Relaxed structures from a DFT study of In on Ge's site in Ge4Se3S (P-1)

They can include metastable forms and reference structures, such as a clean host or a free molecule. Learned potentials proposed many of the starting structures, and made any amorphous part.

A periodic cell (Ge71InS18Se54, atomic moments summing to 0.7 μB), relaxed in r2SCAN+rVV10:
144
Lattice="7.2487 8.5952 -10.8559 7.1351 8.7137 10.8612 10.3895 -8.62 10.8881" pbc="T T T"
S 5.499 6.392 -7.073
Se 7.833 9.324 -7.049
Ge 7.884 6.771 -6.732
Ge 7.552 4.641 -4.123
Ge 13.432 4.625 -4.099
Ge 10.026 7.595 -4.117
Se 10.08 5.044 -3.844
S 12.412 7.972 -3.788
Se 9.03 10.79 -3.817
Se 4.692 2.187 -1.641
Se 10.575 2.171 -1.624
Se 7.106 5.096 -1.635
Se 12.995 5.07 -1.609
Se 9.496 7.932 -1.625
Se 11.92 10.846 -1.619
Ge 6.963 7.637 -1.453
Ge 13.928 1.83 -1.412
Ge 2.164 1.86 -1.44
Ge 8.047 1.86 -1.421
Ge 4.598 4.723 -1.356
Ge 12.848 7.612 -1.416
Ge 11.749 13.39 -1.445
Ge 10.483 4.705 -1.339
Ge 9.421 10.461 -1.302
Ge 17.801 1.07 1.337
Ge 6.053 1.07 1.351
Ge 11.914 1.057 1.367
Ge 8.495 3.914 1.444
Ge 10.858 6.821 1.366
Ge 16.748 6.821 1.41
Ge 13.299 9.685 1.45
Ge 15.649 12.608 1.355
Ge 14.373 3.882 1.512
Se 3.544 0.697 1.617
Se 9.407 0.683 1.642
Se 15.29 0.685 1.649
Se 5.967 3.604 1.635
Se 11.824 3.589 1.644
Se 8.344 6.459 1.63
Se 10.769 9.358 1.643
Se 16.636 9.375 1.647
Se 13.141 12.231 1.632
Se 15.547 15.143 1.638
Se 17.743 3.571 1.699
Se 14.239 6.436 1.669
S 4.122 -2.199 3.804
S 10.004 -2.228 3.818
S 3.052 3.563 3.775
S 8.912 3.56 3.812
Se 5.382 6.495 3.842
S 7.848 9.335 3.796
S 13.733 9.326 3.817
Se 10.173 12.265 3.848
Se 6.449 0.723 3.855
Se 12.312 0.683 3.871
S 14.656 3.503 3.879
Se 11.267 6.484 3.866
Se 17.157 6.616 3.915
Se 16.045 12.275 3.855
Ge 12.386 -1.859 4.141
Ge 6.506 -1.828 4.137
Ge 3.107 1.139 4.098
Ge 8.974 1.137 4.136
Ge 14.818 1.116 4.141
Ge 5.433 3.94 4.124
Ge 11.307 3.926 4.139
Ge 7.906 6.907 4.119
Ge 13.794 6.901 4.145
Ge 10.232 9.712 4.13
Ge 16.121 9.715 4.145
Ge 12.701 12.682 4.12
Ge 18.567 12.686 4.137
In 17.202 3.934 4.405
Ge 8.65 -1.006 6.748
Ge 14.527 -0.999 6.739
Ge 5.104 1.801 6.742
Ge 16.91 1.818 6.748
Ge 19.32 4.697 6.737
Ge 7.559 4.772 6.727
Ge 13.402 4.772 6.748
Ge 9.889 7.577 6.738
Ge 21.638 7.558 6.749
Ge 18.243 10.535 6.748
Ge 12.361 10.55 6.735
Ge 12.061 -3.974 6.754
Ge 10.976 1.794 6.753
Ge 15.756 7.611 6.756
Se 8.707 -3.554 7.03
Se 14.589 -3.556 7.026
Se 7.627 2.22 7.014
Se 13.502 2.219 7.039
Se 12.414 7.997 7.02
Se 18.29 7.982 7.044
S 11.037 -0.63 7.079
S 16.921 -0.612 7.051
S 21.699 5.122 7.06
S 9.942 5.151 7.066
S 15.785 5.183 7.085
S 14.744 10.933 7.07
S 20.626 10.912 7.082
Se 9.208 -6.442 9.243
Se 8.126 -0.662 9.239
Se 14.012 -0.666 9.236
Se 10.537 2.249 9.243
Se 16.409 2.261 9.215
Se 7.024 5.122 9.216
Se 12.903 5.123 9.241
Se 18.776 5.103 9.208
Se 9.444 8.029 9.226
Se 21.212 7.997 9.247
Se 11.63 -3.533 9.251
Se 15.32 8.03 9.25
Ge 11.482 -0.99 9.447
Ge 10.377 4.793 9.436
Ge 16.254 4.798 9.449
Ge 9.12 -3.905 9.534
Ge 8.03 1.876 9.521
Ge 13.904 1.866 9.534
Ge 18.704 7.639 9.538
Ge 6.934 7.66 9.503
Ge 12.809 7.66 9.523
Ge 15.354 -1.78 12.234
Ge 14.273 4.006 12.23
Ge 20.161 3.983 12.235
Ge 12.987 -4.685 12.288
Ge 11.913 1.101 12.305
Ge 17.808 1.073 12.315
Ge 10.824 6.868 12.292
Ge 16.704 6.856 12.311
Ge 22.586 6.857 12.309
Se 12.844 -2.137 12.508
Se 15.281 0.758 12.509
Se 11.765 3.643 12.5
Se 17.651 3.616 12.503
Se 14.178 6.54 12.511
Se 20.06 6.517 12.513
S 12.377 0.754 14.677
Se 14.687 3.66 14.729
Ge 12.417 -1.658 14.998
Ge 14.759 1.112 14.998
Ge 17.21 4.065 14.997
Ge 16.867 1.933 17.607
Se 16.92 -0.622 17.887
S 19.254 2.311 17.94

A periodic cell (Ge31InS8Se24, charge +1), relaxed in r2SCAN+rVV10:
64
Lattice="-11.7588 0.0165 -0.0215 3.5389 -2.9523 -10.8487 -3.7098 -11.5476 0.0072" pbc="T T T"
Ge -11.798 -13.366 -9.62
Ge -5.843 -13.452 -9.489
Ge -9.335 -10.554 -9.484
Ge -6.93 -7.661 -9.542
Ge -1.051 -7.703 -9.474
Ge -4.472 -4.828 -9.414
Ge 1.361 -4.796 -9.435
Ge -3.411 -10.609 -9.346
Se -8.339 -13.838 -9.237
Se -2.515 -13.801 -9.189
Se -5.94 -10.926 -9.198
Se -3.549 -8.07 -9.186
Se -9.436 -8.022 -9.233
Se -1.142 -5.165 -9.165
Se -6.993 -5.139 -9.223
Se -0.053 -10.92 -9.05
S -8.871 -10.938 -7.117
S -9.905 -5.145 -7.083
Se -7.581 -2.211 -7.13
S -3.133 -10.974 -6.953
Se -6.514 -8 -7.034
S -4.068 -5.164 -7.041
Se -1.741 -2.232 -6.989
Se -0.594 -7.898 -6.94
Ge -8.794 -13.343 -6.764
Ge -6.494 -10.543 -6.71
Ge -4.004 -7.58 -6.698
Ge -9.842 -7.536 -6.739
Ge -1.691 -4.77 -6.663
Ge -7.528 -4.735 -6.739
Ge 0.753 -1.817 -6.691
In -12.416 -10.496 -6.408
Ge -10.249 -9.82 -4.151
Ge -7.927 -6.93 -4.192
Ge -12.617 -12.619 -4.139
Ge -4.412 -9.74 -4.132
Ge -2.06 -6.862 -4.116
Ge -5.435 -3.978 -4.132
Ge 0.408 -3.917 -4.127
Ge -3.111 -1.173 -4.133
S -8.938 -3.445 -3.87
Se -10.132 -12.321 -3.777
Se -4.309 -12.277 -3.793
S -7.907 -9.369 -3.845
S -2.035 -9.292 -3.783
Se -5.411 -6.524 -3.829
Se -11.293 -6.449 -3.837
S -3.049 -3.588 -3.773
Se -10.791 -9.33 -1.723
Se -8.364 -6.408 -1.688
Se -9.443 -0.632 -1.724
Se -4.931 -9.364 -1.638
Se -2.492 -6.464 -1.605
Se -11.843 -3.566 -1.647
Se -5.957 -3.603 -1.628
Se -3.542 -0.689 -1.618
Ge -8.48 -3.878 -1.456
Ge -7.452 -9.706 -1.43
Ge -13.303 -9.643 -1.438
Ge -2.608 -3.927 -1.389
Ge -10.849 -6.792 -1.346
Ge -5.003 -6.834 -1.317
Ge -6.024 -1.087 -1.256
Ge -0.179 -1.06 -1.302

A periodic cell (Ge71InS18Se54, charge +1), relaxed in r2SCAN+rVV10:
144
Lattice="7.2487 8.5952 -10.8559 7.1351 8.7137 10.8612 10.3895 -8.62 10.8881" pbc="T T T"
S 5.51 6.384 -7.074
Se 7.883 9.29 -7.048
Ge 7.9 6.743 -6.738
Ge 7.566 4.643 -4.136
Ge 13.437 4.625 -4.08
Ge 10.059 7.577 -4.126
Se 10.094 5.028 -3.838
S 12.437 7.955 -3.782
Se 9.083 10.738 -3.775
Se 7.099 5.15 -1.657
Se 4.701 2.209 -1.643
Se 10.589 2.166 -1.616
Se 13.006 5.067 -1.587
Se 9.519 7.916 -1.629
Se 11.941 10.844 -1.62
Ge 6.981 7.682 -1.461
Ge 11.728 13.377 -1.456
Ge 13.938 1.828 -1.4
Ge 2.171 1.859 -1.436
Ge 8.057 1.877 -1.409
Ge 4.597 4.75 -1.371
Ge 12.866 7.606 -1.409
Ge 10.493 4.702 -1.333
Ge 9.464 10.432 -1.235
Ge 11.938 1.045 1.381
Ge 6.08 1.058 1.354
Ge 17.815 1.065 1.37
Ge 8.502 3.916 1.448
Ge 10.862 6.818 1.37
Ge 16.753 6.784 1.42
Ge 13.302 9.683 1.448
Ge 15.65 12.599 1.351
Ge 14.388 3.884 1.521
Se 3.572 0.678 1.601
Se 8.352 6.458 1.627
Se 10.771 9.356 1.647
Se 13.142 12.222 1.626
Se 15.555 15.133 1.632
Se 9.436 0.676 1.651
Se 15.312 0.67 1.672
Se 5.977 3.593 1.65
Se 11.849 3.576 1.683
Se 14.246 6.425 1.682
Se 16.653 9.335 1.671
Se 17.759 3.544 1.926
S 4.129 -2.209 3.798
S 10.013 -2.237 3.82
S 3.096 3.533 3.775
S 8.916 3.558 3.813
Se 5.39 6.496 3.837
S 7.852 9.336 3.799
S 13.732 9.331 3.817
Se 6.461 0.72 3.858
Se 12.335 0.673 3.881
S 14.651 3.486 3.916
Se 11.262 6.492 3.871
Se 10.176 12.261 3.853
Se 16.053 12.28 3.853
Se 17.164 6.618 3.951
Ge 12.394 -1.879 4.142
Ge 6.509 -1.836 4.146
Ge 3.158 1.103 4.075
Ge 8.984 1.132 4.142
Ge 5.461 3.939 4.135
Ge 7.911 6.904 4.115
Ge 10.233 9.709 4.136
Ge 12.706 12.673 4.115
Ge 18.576 12.674 4.137
Ge 14.835 1.085 4.151
Ge 11.296 3.938 4.168
Ge 13.781 6.909 4.156
Ge 16.113 9.728 4.159
In 17.086 4.008 4.564
Ge 14.507 -0.971 6.722
Ge 5.135 1.782 6.735
Ge 19.328 4.609 6.73
Ge 7.575 4.757 6.709
Ge 9.884 7.583 6.747
Ge 21.614 7.578 6.74
Ge 12.368 10.561 6.741
Ge 12.058 -3.972 6.773
Ge 8.669 -1.014 6.756
Ge 10.98 1.789 6.762
Ge 17.007 1.844 6.751
Ge 13.366 4.782 6.753
Ge 15.743 7.662 6.769
Ge 18.257 10.541 6.758
Se 8.713 -3.564 7.037
Se 14.585 -3.533 7.017
S 16.926 -0.53 7.006
Se 7.644 2.206 7.031
S 21.638 5.107 7.019
Se 12.408 8.005 7.027
Se 18.282 7.985 7.047
S 11.053 -0.637 7.095
Se 13.501 2.227 7.053
S 9.945 5.152 7.075
S 15.748 5.222 7.08
S 14.752 10.942 7.083
S 20.64 10.91 7.098
Se 18.768 5.101 9.147
Se 9.217 -6.437 9.248
Se 8.144 -0.669 9.245
Se 14.027 -0.653 9.22
Se 16.412 2.291 9.163
Se 6.991 5.126 9.184
Se 12.89 5.131 9.239
Se 9.432 8.027 9.233
Se 21.209 7.995 9.242
Se 11.627 -3.536 9.274
Se 10.551 2.248 9.25
Se 15.315 8.051 9.263
Ge 10.369 4.788 9.445
Ge 16.247 4.82 9.429
Ge 9.114 -3.9 9.53
Ge 11.493 -0.993 9.459
Ge 8.05 1.871 9.536
Ge 13.909 1.874 9.531
Ge 18.707 7.645 9.529
Ge 6.919 7.663 9.489
Ge 12.803 7.672 9.524
Ge 15.371 -1.791 12.236
Ge 14.28 3.993 12.241
Ge 20.178 3.973 12.248
Ge 12.984 -4.702 12.32
Ge 11.925 1.072 12.316
Ge 17.818 1.062 12.326
Ge 10.837 6.848 12.287
Ge 22.598 6.843 12.315
Ge 16.71 6.852 12.32
Se 12.863 -2.155 12.524
Se 15.289 0.75 12.515
Se 11.776 3.611 12.505
Se 17.664 3.606 12.475
Se 14.183 6.53 12.525
Se 20.067 6.506 12.517
S 12.39 0.724 14.69
Se 14.697 3.654 14.733
Ge 12.443 -1.682 15.006
Ge 14.772 1.104 15.003
Ge 17.219 4.054 14.978
Ge 16.877 1.935 17.616
Se 16.899 -0.627 17.88
S 19.262 2.31 17.948

A periodic cell (Ge31InS8Se24, charge +1), relaxed in r2SCAN+rVV10:
64
Lattice="-11.7588 0.0165 -0.0215 3.5389 -2.9523 -10.8487 -3.7098 -11.5476 0.0072" pbc="T T T"
Ge -11.784 -13.339 -9.555
Ge -6.935 -7.687 -9.56
Ge -5.835 -13.45 -9.533
Ge -1.047 -7.693 -9.486
Ge 1.366 -4.773 -9.453
Ge -9.354 -10.572 -9.441
Ge -3.392 -10.597 -9.362
Ge -4.473 -4.837 -9.446
Se -8.338 -13.84 -9.281
Se -6.994 -5.161 -9.253
Se -2.504 -13.785 -9.182
Se -5.93 -10.925 -9.245
Se -3.549 -8.055 -9.225
Se -9.439 -8.037 -9.23
Se -1.14 -5.147 -9.203
Se -0.048 -10.92 -8.896
S -8.818 -10.973 -7.109
Se -6.501 -8.016 -7.057
S -4.068 -5.158 -7.069
S -9.903 -5.143 -7.104
Se -7.562 -2.254 -7.099
S -3.156 -10.944 -6.961
Se -0.613 -7.848 -6.951
Se -1.756 -2.216 -7.02
Ge -8.762 -13.386 -6.803
Ge -6.445 -10.566 -6.752
Ge -7.517 -4.773 -6.773
Ge -2.975 -13.336 -6.686
Ge -3.994 -7.581 -6.736
Ge -9.857 -7.526 -6.746
Ge -1.692 -4.756 -6.697
In -12.486 -10.41 -6.265
Ge -10.253 -9.854 -4.161
Ge -7.935 -6.944 -4.242
Ge -5.42 -3.995 -4.172
Ge -3.102 -1.182 -4.171
Ge -12.586 -12.613 -4.149
Ge -4.443 -9.729 -4.148
Ge -2.085 -6.828 -4.119
Ge 0.397 -3.896 -4.14
S -7.926 -9.383 -3.872
Se -5.415 -6.542 -3.862
S -8.943 -3.428 -3.891
Se -10.118 -12.335 -3.772
Se -4.304 -12.269 -3.82
S -2.061 -9.269 -3.804
Se -11.315 -6.431 -3.849
S -3.036 -3.597 -3.797
Se -10.799 -9.323 -1.752
Se -4.941 -9.361 -1.653
Se -8.369 -6.411 -1.728
Se -11.851 -3.553 -1.66
Se -5.944 -3.629 -1.66
Se -9.447 -0.62 -1.749
Se -2.508 -6.46 -1.606
Se -3.527 -0.699 -1.643
Ge -7.456 -9.721 -1.45
Ge -13.31 -9.636 -1.45
Ge -8.471 -3.887 -1.474
Ge -10.853 -6.784 -1.366
Ge -5.029 -6.827 -1.35
Ge -2.617 -3.919 -1.405
Ge -0.188 -1.044 -1.326
Ge -5.996 -1.121 -1.242

A periodic cell (Ge71InS18Se54, charge +1), relaxed in r2SCAN+rVV10:
144
Lattice="7.2487 8.5952 -10.8559 7.1351 8.7137 10.8612 10.3895 -8.62 10.8881" pbc="T T T"
S 5.507 6.389 -7.058
Se 7.89 9.278 -7.015
Ge 7.903 6.737 -6.728
Ge 7.557 4.643 -4.134
Ge 13.428 4.627 -4.077
Ge 10.052 7.578 -4.12
Se 10.083 5.031 -3.833
S 12.431 7.956 -3.776
Se 9.08 10.738 -3.764
Se 7.086 5.151 -1.653
Se 4.686 2.213 -1.634
Se 10.581 2.168 -1.612
Se 12.998 5.068 -1.582
Se 9.513 7.916 -1.622
Se 11.936 10.846 -1.615
Ge 6.976 7.682 -1.455
Ge 13.928 1.833 -1.392
Ge 2.157 1.864 -1.422
Ge 8.05 1.878 -1.403
Ge 4.584 4.755 -1.358
Ge 12.856 7.607 -1.403
Ge 11.725 13.377 -1.442
Ge 10.486 4.703 -1.327
Ge 9.46 10.431 -1.225
Ge 11.935 1.05 1.386
Ge 6.071 1.058 1.357
Ge 17.809 1.087 1.416
Ge 8.494 3.922 1.445
Ge 10.856 6.822 1.374
Ge 16.747 6.787 1.427
Ge 15.643 12.605 1.356
Ge 14.389 3.888 1.536
Ge 13.296 9.691 1.452
Se 3.564 0.679 1.608
Se 8.346 6.463 1.631
Se 13.136 12.23 1.633
Se 15.549 15.14 1.641
Se 9.431 0.68 1.652
Se 15.306 0.684 1.7
Se 5.972 3.594 1.654
Se 11.845 3.581 1.685
Se 14.241 6.43 1.684
Se 16.647 9.342 1.675
Se 10.766 9.361 1.655
Se 17.748 3.554 2.005
S 4.125 -2.204 3.805
S 10.004 -2.233 3.826
S 3.107 3.525 3.798
S 8.911 3.562 3.811
Se 5.389 6.495 3.848
S 7.846 9.34 3.806
S 13.725 9.335 3.821
Se 6.458 0.721 3.861
Se 12.323 0.68 3.891
S 14.629 3.507 3.934
Se 11.256 6.496 3.876
Se 10.168 12.266 3.86
Se 16.046 12.283 3.859
Se 17.154 6.644 3.958
Ge 6.507 -1.833 4.149
Ge 3.168 1.095 4.088
Ge 8.98 1.139 4.142
Ge 5.47 3.935 4.139
Ge 7.909 6.909 4.121
Ge 10.225 9.716 4.144
Ge 12.699 12.679 4.124
Ge 18.57 12.68 4.141
Ge 12.383 -1.87 4.151
Ge 14.819 1.106 4.179
Ge 11.291 3.941 4.169
Ge 13.774 6.914 4.157
Ge 16.106 9.732 4.163
In 17.043 4.055 4.647
Ge 14.5 -0.971 6.733
Ge 5.13 1.782 6.74
Ge 19.329 4.607 6.742
Ge 7.567 4.761 6.717
Ge 12.355 10.566 6.749
Ge 12.044 -3.969 6.787
Ge 8.657 -1.011 6.762
Ge 10.967 1.791 6.767
Ge 17.007 1.84 6.76
Ge 13.342 4.785 6.757
Ge 9.875 7.587 6.755
Ge 21.61 7.581 6.75
Ge 15.736 7.674 6.768
Ge 18.252 10.545 6.761
Se 8.703 -3.561 7.042
Se 14.574 -3.529 7.029
S 16.921 -0.53 7.014
Se 7.637 2.211 7.038
S 21.637 5.111 7.032
Se 12.398 8.01 7.036
S 11.042 -0.634 7.104
Se 13.487 2.236 7.06
S 9.938 5.157 7.084
S 15.734 5.228 7.077
Se 18.273 7.989 7.056
S 14.74 10.943 7.089
S 20.634 10.913 7.106
Se 14.016 -0.647 9.231
Se 16.406 2.29 9.17
Se 6.987 5.13 9.193
Se 12.883 5.136 9.244
Se 18.762 5.103 9.154
Se 9.423 8.033 9.241
Se 9.207 -6.433 9.265
Se 11.611 -3.531 9.291
Se 8.135 -0.668 9.252
Se 10.543 2.252 9.256
Se 21.2 8 9.252
Se 15.307 8.051 9.264
Ge 16.243 4.817 9.433
Ge 9.098 -3.894 9.538
Ge 11.48 -0.986 9.47
Ge 8.044 1.872 9.543
Ge 13.9 1.88 9.54
Ge 10.363 4.791 9.454
Ge 18.699 7.649 9.539
Ge 6.911 7.669 9.502
Ge 12.795 7.676 9.534
Ge 15.362 -1.792 12.248
Ge 14.273 3.996 12.245
Ge 11.918 1.076 12.322
Ge 17.812 1.066 12.332
Ge 20.17 3.981 12.256
Ge 10.831 6.85 12.293
Ge 16.705 6.856 12.324
Ge 22.595 6.858 12.334
Ge 12.96 -4.704 12.353
Se 12.854 -2.156 12.542
Se 15.284 0.751 12.524
Se 11.77 3.616 12.508
Se 17.656 3.611 12.481
Se 14.178 6.532 12.528
Se 20.063 6.514 12.529
S 12.384 0.735 14.698
Se 14.691 3.658 14.738
Ge 12.434 -1.669 15.021
Ge 14.767 1.11 15.01
Ge 17.213 4.059 14.984
Ge 16.864 1.94 17.63
Se 16.893 -0.622 17.891
S 19.248 2.315 17.959

A periodic cell (Ge31InS8Se24, charge +1), relaxed in HSE06:
64
Lattice="-11.7588 0.0165 -0.0215 3.5389 -2.9523 -10.8487 -3.7098 -11.5476 0.0072" pbc="T T T"
Ge -11.792 -13.411 -9.676
Ge -5.855 -13.428 -9.488
Ge -9.296 -10.539 -9.522
Ge -1.056 -7.711 -9.473
Ge -6.939 -7.621 -9.536
Ge -3.44 -10.602 -9.36
Ge -4.494 -4.802 -9.413
Ge 1.352 -4.818 -9.447
Se -9.437 -8.011 -9.254
Se -8.346 -13.813 -9.229
Se -2.511 -13.822 -9.23
Se -5.961 -10.902 -9.168
Se -0.037 -10.934 -9.229
Se -3.55 -8.069 -9.173
Se -1.152 -5.181 -9.17
Se -7.017 -5.095 -9.212
Se -7.62 -2.159 -7.174
S -8.921 -10.904 -7.142
S -9.929 -5.159 -7.099
S -4.07 -5.156 -7.053
S -3.103 -11.013 -6.972
Se -6.543 -7.963 -7.03
Se -1.741 -2.237 -6.999
Se -0.591 -7.964 -6.933
Ge -8.835 -13.3 -6.767
Ge -9.837 -7.554 -6.753
Ge -6.541 -10.496 -6.692
Ge -4.026 -7.561 -6.692
Ge -1.697 -4.767 -6.685
Ge -7.573 -4.71 -6.733
Ge 0.762 -1.85 -6.734
In -12.374 -10.583 -6.638
Ge -7.925 -6.918 -4.181
Ge -12.619 -12.608 -4.147
Ge -10.253 -9.795 -4.138
Ge -4.386 -9.747 -4.134
Ge -2.036 -6.892 -4.131
Ge -5.424 -3.97 -4.128
Ge 0.412 -3.916 -4.142
Ge -3.11 -1.177 -4.136
Se -11.269 -6.446 -3.859
S -8.94 -3.429 -3.882
Se -10.13 -12.308 -3.787
Se -4.307 -12.285 -3.819
S -7.915 -9.349 -3.841
S -2.021 -9.304 -3.786
Se -5.403 -6.517 -3.841
S -3.044 -3.582 -3.78
Se -4.925 -9.375 -1.656
Se -10.789 -9.341 -1.711
Se -8.361 -6.402 -1.693
Se -11.835 -3.584 -1.666
Se -9.444 -0.636 -1.734
Se -2.479 -6.468 -1.63
Se -5.957 -3.604 -1.635
Se -3.542 -0.684 -1.631
Ge -13.304 -9.651 -1.459
Ge -8.482 -3.868 -1.479
Ge -7.444 -9.705 -1.443
Ge -10.847 -6.796 -1.377
Ge -2.6 -3.936 -1.409
Ge -4.985 -6.844 -1.339
Ge -6.021 -1.087 -1.28
Ge -0.181 -1.078 -1.342

A periodic cell (Ge31InS8Se24, net moment 1 μB), relaxed in HSE06:
64
Lattice="-11.7588 0.0165 -0.0215 3.5389 -2.9523 -10.8487 -3.7098 -11.5476 0.0072" pbc="T T T"
Ge -11.782 -13.394 -9.613
Ge -5.879 -13.431 -9.517
Ge -9.324 -10.548 -9.502
Ge -1.053 -7.672 -9.476
Ge -6.952 -7.648 -9.536
Ge 1.349 -4.777 -9.452
Ge -3.438 -10.603 -9.368
Ge -4.507 -4.806 -9.434
Se -8.37 -13.82 -9.232
Se -2.515 -13.794 -9.226
Se -5.972 -10.904 -9.225
Se -0.058 -10.916 -9.243
Se -3.55 -8.059 -9.201
Se -9.448 -8.014 -9.245
Se -7.025 -5.123 -9.232
Se -1.163 -5.13 -9.223
S -8.886 -10.919 -7.125
S -4.067 -5.167 -7.072
S -9.931 -5.116 -7.107
Se -7.621 -2.189 -7.109
S -3.13 -10.971 -7.006
Se -6.527 -7.989 -7.035
Se -0.621 -7.872 -6.966
Se -1.772 -2.23 -7.026
Ge -8.828 -13.315 -6.756
Ge -9.877 -7.507 -6.75
Ge -7.563 -4.722 -6.754
Ge -2.982 -13.343 -6.722
Ge -6.502 -10.532 -6.743
Ge -4.012 -7.574 -6.724
Ge -1.69 -4.767 -6.732
In -12.33 -10.537 -6.563
Ge -7.902 -6.93 -4.162
Ge -8.961 -1.121 -4.153
Ge -10.24 -9.764 -4.141
Ge -4.386 -9.74 -4.134
Ge -2.032 -6.909 -4.137
Ge -5.428 -3.972 -4.132
Ge 0.436 -3.953 -4.133
Ge -3.115 -1.171 -4.141
Se -10.165 -12.288 -3.813
Se -4.311 -12.281 -3.824
S -7.866 -9.346 -3.814
S -2.01 -9.319 -3.782
Se -11.266 -6.478 -3.849
Se -5.387 -6.51 -3.827
S -3.051 -3.574 -3.779
S -8.935 -3.526 -3.832
Se -10.781 -9.351 -1.677
Se -8.349 -6.441 -1.668
Se -11.838 -3.579 -1.663
Se -9.44 -0.653 -1.685
Se -4.898 -9.374 -1.645
Se -2.465 -6.461 -1.637
Se -5.962 -3.599 -1.647
Se -3.551 -0.682 -1.642
Ge -8.483 -3.911 -1.456
Ge -13.296 -9.669 -1.441
Ge -7.42 -9.699 -1.435
Ge -10.841 -6.818 -1.354
Ge -2.598 -3.93 -1.41
Ge -4.96 -6.847 -1.315
Ge -6.036 -1.078 -1.313
Ge -0.174 -1.07 -1.335

A periodic cell (Ge31InS8Se24, charge -1), relaxed in HSE06:
64
Lattice="-11.7588 0.0165 -0.0215 3.5389 -2.9523 -10.8487 -3.7098 -11.5476 0.0072" pbc="T T T"
Ge -11.775 -13.367 -9.561
Ge -5.91 -13.428 -9.549
Ge -9.357 -10.562 -9.478
Ge -6.962 -7.675 -9.523
Ge -1.051 -7.637 -9.479
Ge -4.517 -4.812 -9.452
Ge 1.348 -4.734 -9.459
Ge -3.454 -10.595 -9.391
Se -6.004 -10.901 -9.291
Se -0.081 -10.901 -9.257
Se -1.17 -5.081 -9.272
Se -8.4 -13.83 -9.236
Se -2.517 -13.762 -9.225
Se -9.456 -8.02 -9.229
Se -3.554 -8.04 -9.233
Se -7.028 -5.148 -9.246
S -8.856 -10.943 -7.105
S -3.192 -10.915 -7.056
S -4.055 -5.183 -7.091
S -9.933 -5.083 -7.115
Se -1.809 -2.219 -7.055
Se -6.508 -8.02 -7.034
Se -0.661 -7.804 -7.001
Se -7.62 -2.216 -7.045
Ge -6.456 -10.574 -6.795
Ge -3.99 -7.594 -6.756
Ge -1.677 -4.774 -6.776
Ge -7.559 -4.739 -6.768
Ge -8.814 -13.335 -6.743
Ge -3.034 -13.261 -6.732
Ge -9.936 -7.471 -6.745
In -12.28 -10.548 -6.411
Ge -10.205 -9.768 -4.162
Ge -11.291 -3.971 -4.151
Ge -8.951 -1.184 -4.205
Ge -4.414 -9.709 -4.115
Ge -7.872 -6.953 -4.144
Ge -2.044 -6.898 -4.133
Ge -5.428 -3.98 -4.13
Ge -3.12 -1.157 -4.144
Se -10.168 -12.289 -3.837
Se -4.319 -12.259 -3.834
S -7.791 -9.353 -3.781
S -2.032 -9.295 -3.76
Se -11.271 -6.503 -3.843
Se -5.368 -6.508 -3.8
S -8.917 -3.635 -3.801
S -3.056 -3.56 -3.776
Se -10.778 -9.365 -1.664
Se -11.836 -3.568 -1.668
Se -5.966 -3.599 -1.654
Se -9.438 -0.65 -1.692
Se -4.876 -9.372 -1.615
Se -8.337 -6.487 -1.646
Se -2.45 -6.436 -1.634
Se -3.556 -0.683 -1.647
Ge -13.293 -9.676 -1.422
Ge -7.399 -9.692 -1.419
Ge -8.486 -3.958 -1.445
Ge -2.593 -3.909 -1.409
Ge -4.93 -6.851 -1.266
Ge -10.834 -6.845 -1.334
Ge -6.046 -1.075 -1.33
Ge -0.159 -1.059 -1.343

A periodic cell (Ge31InS8Se24, charge +1), relaxed in DD-RSH-CAM:
64
Lattice="-11.7588 0.0165 -0.0215 3.5389 -2.9523 -10.8487 -3.7098 -11.5476 0.0072" pbc="T T T"
Ge -11.795 -13.403 -9.696
Ge -5.856 -13.429 -9.493
Ge -9.301 -10.543 -9.532
Ge -1.059 -7.709 -9.486
Ge -6.94 -7.621 -9.548
Ge 1.352 -4.82 -9.453
Ge -3.44 -10.605 -9.361
Ge -4.489 -4.806 -9.416
Se -9.44 -8.01 -9.257
Se -8.348 -13.815 -9.223
Se -2.514 -13.82 -9.23
Se -5.965 -10.901 -9.168
Se -0.045 -10.926 -9.244
Se -3.556 -8.069 -9.172
Se -1.156 -5.177 -9.168
Se -7.016 -5.094 -9.214
Se -7.621 -2.159 -7.18
S -8.926 -10.902 -7.142
S -9.93 -5.157 -7.097
S -3.101 -11.003 -6.973
Se -6.548 -7.961 -7.032
S -4.071 -5.154 -7.049
Se -1.745 -2.232 -6.996
Se -0.598 -7.958 -6.944
Ge -8.837 -13.297 -6.752
Ge -6.545 -10.496 -6.68
Ge -9.845 -7.551 -6.748
Ge -4.027 -7.559 -6.68
Ge -1.697 -4.766 -6.672
Ge -7.573 -4.709 -6.723
Ge 0.761 -1.839 -6.727
In -12.348 -10.595 -6.617
Ge -12.63 -12.618 -4.15
Ge -7.924 -6.923 -4.192
Ge -10.248 -9.79 -4.145
Ge -4.382 -9.747 -4.146
Ge -2.034 -6.895 -4.145
Ge -5.426 -3.971 -4.139
Ge 0.415 -3.917 -4.149
Ge -3.109 -1.178 -4.146
Se -11.265 -6.45 -3.859
S -8.937 -3.441 -3.879
Se -10.131 -12.31 -3.79
Se -4.303 -12.287 -3.815
S -7.906 -9.354 -3.842
S -2.017 -9.307 -3.789
Se -5.4 -6.521 -3.839
S -3.045 -3.584 -3.785
Se -4.922 -9.375 -1.658
Se -10.785 -9.341 -1.708
Se -8.357 -6.406 -1.693
Se -11.833 -3.586 -1.664
Se -9.441 -0.64 -1.727
Se -2.476 -6.467 -1.635
Se -5.957 -3.602 -1.635
Se -3.541 -0.684 -1.632
Ge -13.304 -9.649 -1.454
Ge -8.484 -3.87 -1.471
Ge -7.445 -9.702 -1.437
Ge -10.846 -6.795 -1.364
Ge -2.602 -3.933 -1.404
Ge -4.983 -6.843 -1.324
Ge -6.024 -1.083 -1.275
Ge -0.18 -1.077 -1.327
